Simulation summary

aluminium nitride (space group No. 186), ordered alloy with carbon at a site fraction x = 1/8 on the nitrogen sublattice, wurtzite structure, neutral Al8N7C cell of symmetry Cm, in shear on (10-10) along [-12-10], other stresses relaxed | r2SCAN (remark: the cell distorts with no load, and only one orientation of that was followed) | true shear stress at a shear strain of 1.4% 1.53 GPa | true shear stress at a shear strain of 3.5% 3.85 GPa | true shear stress at a shear strain of 7% 7.67 GPa | true shear stress at a shear strain of 10.5% 11.2 GPa | true shear stress at a shear strain of 14% 14.1 GPa | true shear stress at a shear strain of 17.5% 16.2 GPa
ZrB2 (space group P6/mmm), AlB2-type structure, in shear on (11-22) along [-1-123], other stresses relaxed | RPBE | true shear stress at a shear strain of 21% 32.7 GPa | true shear stress at a shear strain of 24.5% 35.9 GPa | true shear stress at a shear strain of 28% 38.0 GPa | true shear stress at a shear strain of 31.5% 38.6 GPa | true shear stress at a shear strain of 35% 38.3 GPa | true shear stress at a shear strain of 38.5% 37.8 GPa
cubic gallium monoarsenide (space group No. 216), in shear on (001) along [110], other stresses relaxed | r2SCAN | true shear stress at a shear strain of 1.4% 0.83 GPa | true shear stress at a shear strain of 3.5% 2.10 GPa | true shear stress at a shear strain of 7% 4.12 GPa | true shear stress at a shear strain of 10.5% 6.02 GPa | true shear stress at a shear strain of 14% 7.76 GPa | true shear stress at a shear strain of 17.5% 9.17 GPa
cubic molybdenum (space group No. 229), in shear on (110) along [001], other stresses relaxed | PBEsol | true shear stress at a shear strain of 1.4% 1.52 GPa | true shear stress at a shear strain of 3.5% 3.77 GPa | true shear stress at a shear strain of 7% 7.34 GPa | true shear stress at a shear strain of 10.5% 10.8 GPa | true shear stress at a shear strain of 14% 14.1 GPa | true shear stress at a shear strain of 17.5% 16.9 GPa
cubic nickel monoaluminide (space group No. 221), under a constant hydrostatic pressure of 8 GPa, in shear on (110) along [001], other stresses relaxed, stress and strain counted from the hydrostatic state | RPBE | true shear stress at a shear strain of 1.4% 1.79 GPa | true shear stress at a shear strain of 3.5% 4.45 GPa | true shear stress at a shear strain of 7% 8.65 GPa | true shear stress at a shear strain of 10.5% 12.2 GPa | true shear stress at a shear strain of 14% 15.0 GPa | true shear stress at a shear strain of 17.5% 16.7 GPa
cubic copper (space group No. 225), in shear on (001) along [110], other stresses relaxed | r2SCAN | true shear stress at a shear strain of 1.4% 1.28 GPa | true shear stress at a shear strain of 3.5% 3.13 GPa | true shear stress at a shear strain of 7% 5.86 GPa | true shear stress at a shear strain of 10.5% 7.94 GPa | true shear stress at a shear strain of 14% 9.27 GPa
Si (space group Fd-3m), ordered alloy with Ti on 1 of 16 Si sites, neutral Si15Ti cell of symmetry F-43m, in shear on (111) along [11-2], other stresses relaxed | r2SCAN | true shear stress at a shear strain of 19.2% 6.08 GPa | true shear stress at a shear strain of 20.1% 6.16 GPa | true shear stress at a shear strain of 20.6% 6.20 GPa
Ru (space group P63/mmc), under a constant hydrostatic pressure of 8 GPa, in shear on (0001) along [1-100], other stresses relaxed, stress and strain counted from the hydrostatic state | PBEsol | true shear stress at a shear strain of 1.4% 3.08 GPa | true shear stress at a shear strain of 3.5% 7.60 GPa | true shear stress at a shear strain of 7% 14.4 GPa | true shear stress at a shear strain of 10.5% 18.8 GPa | true shear stress at a shear strain of 12.2% 19.9 GPa | true shear stress at a shear strain of 14% 19.6 GPa
cubic indium monophosphide (space group No. 216), in shear on (111) along [11-2], other stresses relaxed | PBEsol | true shear stress at a shear strain of 21% 3.47 GPa | true shear stress at a shear strain of 24.5% 3.73 GPa | true shear stress at a shear strain of 28% 3.92 GPa | true shear stress at a shear strain of 31.5% 3.98 GPa | true shear stress at a shear strain of 35% 3.93 GPa | true shear stress at a shear strain of 38.5% 3.81 GPa
cubic scandium trialuminide (space group No. 221), L12 structure, in shear on (111) along [11-2], other stresses relaxed | r2SCAN | true shear stress at a shear strain of 1.4% 1.17 GPa | true shear stress at a shear strain of 3.5% 2.80 GPa | true shear stress at a shear strain of 7% 5.02 GPa | true shear stress at a shear strain of 10.5% 6.36 GPa | true shear stress at a shear strain of 14% 6.66 GPa | true shear stress at a shear strain of 17.5% 7.09 GPa
carbon (space group No. 227), ordered alloy with gallium at a site fraction x = 1/16 on the carbon sublattice, neutral C15Ga cell of symmetry F-43m, in shear on (111) along [11-2], other stresses relaxed | r2SCAN | true shear stress at a shear strain of 1.4% 3.65 GPa | true shear stress at a shear strain of 3.5% 9.46 GPa | true shear stress at a shear strain of 7% 19.6 GPa | true shear stress at a shear strain of 10.5% 29.3 GPa | true shear stress at a shear strain of 14% 38.3 GPa | true shear stress at a shear strain of 17.5% 46.0 GPa
orthorhombic nickel monosilicide (space group No. 62), MnP-type structure, axes b < a < c, in shear on (010) along [100], other stresses relaxed | RPBE (remark: not well converged with the k-mesh, so an early peak may not be real) | true shear stress at a shear strain of 1.4% 1.66 GPa | true shear stress at a shear strain of 3.5% 4.09 GPa | true shear stress at a shear strain of 7% 7.84 GPa | true shear stress at a shear strain of 10.5% 10.9 GPa | true shear stress at a shear strain of 14% 13.1 GPa | true shear stress at a shear strain of 15.9% 13.5 GPa
trigonal lanthanum sesquioxide (space group No. 164), A-type structure, in shear on (11-20) along [0001], other stresses relaxed | PBEsol (remark: the indices depend on the axes' setting, which may be turned 180° about c from the usual one) | true shear stress at a shear strain of 1.4% 0.62 GPa | true shear stress at a shear strain of 3.5% 1.52 GPa | true shear stress at a shear strain of 7% 2.97 GPa | true shear stress at a shear strain of 10.5% 4.22 GPa | true shear stress at a shear strain of 14% 5.16 GPa | true shear stress at a shear strain of 17.5% 5.63 GPa
rhombohedral lithium metaniobate (space group No. 161), LiNbO3-type structure, in shear on (01-12) along [01-1-1], other stresses relaxed | PBEsol | true shear stress at a shear strain of 14.9% 9.36 GPa | true shear stress at a shear strain of 15.4% 9.41 GPa | true shear stress at a shear strain of 15.8% 9.41 GPa | true shear stress at a shear strain of 16.2% 9.19 GPa
cubic wolfram (space group No. 229), in shear on (110) along [1-11], other stresses relaxed | r2SCAN | true shear stress at a shear strain of 1.4% 2.43 GPa | true shear stress at a shear strain of 3.5% 5.88 GPa | true shear stress at a shear strain of 7% 11.1 GPa | true shear stress at a shear strain of 10.5% 15.4 GPa | true shear stress at a shear strain of 14% 18.2 GPa | true shear stress at a shear strain of 17.5% 19.0 GPa
cubic elemental rhodium (space group No. 225), in shear on (111) along [1-10], other stresses relaxed | r2SCAN | true shear stress at a shear strain of 1.4% 2.02 GPa | true shear stress at a shear strain of 3.5% 4.96 GPa | true shear stress at a shear strain of 7% 9.36 GPa | true shear stress at a shear strain of 10.5% 12.7 GPa | true shear stress at a shear strain of 12.2% 13.7 GPa | true shear stress at a shear strain of 14% 14.1 GPa
tetragonal tungsten silicide (space group No. 139), C11b structure, in shear on (001) along [100], other stresses relaxed | PBEsol (remark: past the first instability in r2SCAN) | true shear stress at a shear strain of 24.5% 39.4 GPa | true shear stress at a shear strain of 25.5% 39.6 GPa | true shear stress at a shear strain of 26.2% 39.3 GPa | true shear stress at a shear strain of 27.1% 38.9 GPa | true shear stress at a shear strain of 28% 36.8 GPa
cubic rhodium aluminide (space group No. 221), in shear on (112) along [-1-11], other stresses relaxed | RPBE | true shear stress at a shear strain of 21% 9.52 GPa | true shear stress at a shear strain of 24.5% 10.6 GPa | true shear stress at a shear strain of 28% 11.5 GPa | true shear stress at a shear strain of 31.5% 11.9 GPa | true shear stress at a shear strain of 35% 11.9 GPa | true shear stress at a shear strain of 38.5% 11.8 GPa
RuAl (space group Pm-3m), in shear on (112) along [-1-11], other stresses relaxed | PBEsol | true shear stress at a shear strain of 1.4% 1.37 GPa | true shear stress at a shear strain of 3.5% 3.38 GPa | true shear stress at a shear strain of 7% 6.60 GPa | true shear stress at a shear strain of 10.5% 9.57 GPa | true shear stress at a shear strain of 14% 12.2 GPa | true shear stress at a shear strain of 17.5% 14.3 GPa
cubic iridium (space group No. 225), in shear on (001) along [110], other stresses relaxed | r2SCAN | true shear stress at a shear strain of 1.4% 3.88 GPa | true shear stress at a shear strain of 3.5% 9.57 GPa | true shear stress at a shear strain of 7% 18.3 GPa
tetragonal moly disilicide (space group No. 139), C11b structure, in shear on (013) along [100], other stresses relaxed | RPBE | true shear stress at a shear strain of 19.7% 26.5 GPa | true shear stress at a shear strain of 21% 26.2 GPa | true shear stress at a shear strain of 21.9% 25.8 GPa | true shear stress at a shear strain of 22.8% 24.8 GPa | true shear stress at a shear strain of 24.5% 21.3 GPa
hexagonal carborundum (space group No. 186), 4H polytype, in shear on (11-22) along [11-2-3], other stresses relaxed | PBEsol | true shear stress at a shear strain of 21% 40.6 GPa | true shear stress at a shear strain of 24.5% 46.3 GPa | true shear stress at a shear strain of 28% 50.9 GPa | true shear stress at a shear strain of 28.9% 51.4 GPa | true shear stress at a shear strain of 29.8% 51.7 GPa | true shear stress at a shear strain of 30.6% 50.6 GPa
GaN (space group P63mc), ordered alloy with Cd on 1 of 8 Ga sites, wurtzite structure, neutral Ga7CdN8 cell of symmetry P3m1, in shear on (10-10) along [-12-10], other stresses relaxed | r2SCAN (remark: run without spin, though a magnetic state lies lower at the highest stress) | true shear stress at a shear strain of 1.4% 1.10 GPa | true shear stress at a shear strain of 3.5% 2.75 GPa | true shear stress at a shear strain of 7% 5.46 GPa | true shear stress at a shear strain of 10.5% 8.12 GPa | true shear stress at a shear strain of 14% 10.7 GPa | true shear stress at a shear strain of 17.5% 12.9 GPa
Al2O3 (space group R-3c), corundum-type structure, in shear on (0001) along [2-1-10], other stresses relaxed | r2SCAN | true shear stress at a shear strain of 1.4% 2.10 GPa | true shear stress at a shear strain of 3.5% 5.22 GPa | true shear stress at a shear strain of 7% 10.1 GPa | true shear stress at a shear strain of 10.5% 14.4 GPa | true shear stress at a shear strain of 14% 17.7 GPa | true shear stress at a shear strain of 17.5% 19.2 GPa